1. Co7Ga (No. 225), neutral Co vacancy defect (v_Co) (next to 12 Co), 32-atom cell, Ga-rich: PET-OMat-S (machine-learned potential) formation energy 1.9 eV
2. potassium octahydrotriborate (No. 63), neutral K vacancy defect (v_K), 72-atom cell, from the pure elements: r²SCAN formation energy 5.6 eV
3. Cd4HgZnTe6 (No. 146), neutral Te self-interstitial (Te_i), 24-atom cell, from the pure elements: r2SCAN-L (remark: doubtful: it includes the strain energy of another functional's geometry) formation energy 1.6 eV
4. Pd5CuAs (P4/mmm), neutral Pd vacancy (11-fold site), 28-atom cell, from the pure elements: r2SCAN-L (remark: doubtful: it includes the strain energy of another functional's geometry) formation energy 0.9 eV
5. WIr2Rh (No. 38), neutral Ir vacancy defect (v_Ir) (site 3 of 3), 32-atom cell, from the pure elements: GGA-PBEsol formation energy 2.9 eV
6. ordered Zr0.75Ti0.25N (No. 2), neutral Zr antisite on the Ti site (Zr_Ti), 32-atom cell, from the pure elements: HSE (remark: doubtful: it includes the strain energy of another functional's geometry) formation energy -0.4 eV
7. BaAu2SiSe4 (I222), neutral Se vacancy, 32-atom cell, from the pure elements: r2SCAN+D3(BJ)-ATM formation energy 1.5 eV
8. ordered W0.5Mo0.5S1.5Te0.5 (No. 160), neutral S vacancy defect (v_S) (site 3 of 3), 24-atom cell, from the pure elements: r2SCAN+rVV10 formation energy 3.9 eV
9. Pb5Sn3Te8 (No. 65), neutral Sn vacancy defect (v_Sn) (site 2 of 2), 32-atom cell, from the pure elements: optB86b-vdW (remark: doubtful: it includes the strain energy of another functional's geometry) formation energy 1.7 eV
10. WSSe (No. 58), neutral Se antisite on the W site (Se_W), 24-atom cell, from the pure elements: LDA (remark: doubtful: it includes the strain energy of another functional's geometry) formation energy 5.6 eV
11. MnIr4Ga3 (I4/mmm), neutral Mn vacancy, 32-atom cell, from the pure elements: PET-OMat-S (machine-learned potential) formation energy 1.2 eV
12. SnGeSi3 (C2/m), neutral Si vacancy (next to 1 Ge and 3 Sn), 30-atom cell, from the pure elements: LDA formation energy 1.3 eV
13. Ga3P2As (No. 186), neutral P vacancy defect (v_P) (site 1 of 2), 36-atom cell, from the pure elements: PET-OMat-S (machine-learned potential) formation energy 3.1 eV
14. GaAl2P2As (Cm), neutral As vacancy, 36-atom cell, from the pure elements: GGA-PBEsol formation energy 3.7 eV
15. Ca4Mg3 (No. 148), neutral Ca self-interstitial (Ca_i), 28-atom cell, Ca-rich: PET-MAD-S 1.6 (machine-learned potential) formation energy 1.3 eV
16. Sc4BiTe2Se (No. 10), neutral B at an interstitial site (B_i), 32-atom cell, from the pure elements: PET-OMat-S (machine-learned potential) formation energy 2.0 eV